Calculated properties

Hf₃Zr₂MnGaSb₂ (Amm2) was studied in DFT-HSE06, where its volume per atom equals 21.5 Å³/atom. Ba₃Hf₃As₂P₄ (P1̄) was studied in PET-OMat-S (machine-learned potential), where its volume per atom equals 25.5 Å³/atom. Within PET-OMat-S (machine-learned potential), delafossite PdCoO2 (R-3m) is found to have a volume per atom of 10.5 Å³/atom. K₄I₃Cl (Pm3̄m) was studied in DFT-PBEsol, where its volume per atom equals 40.6 Å³/atom.